Computed values

When a (100)-oriented film of Rb2NbO3F (~10 Å thick, outermost Rb replaced by Na) is calculated with optB88-vdW, the EA is 4.06 eV.
When a two-dimensional (2D) nanosheet of ZrSnSe4 in P2/c (thickness 1 layer) is calculated with HSEsol (remark: doubtful: this k-mesh is coarse for a metal), the EA is 5.46 eV.
We ran HISS on the (010) face of Rb2Li2PbO4 in C2/m (3.4 Å thick layer) and found that its EA is 1.58 eV.
We ran LDA on a (11-20)-oriented film of MgCd2HgTe4 (with a thickness of about 9 Å) and found that its EA is 4.21 eV.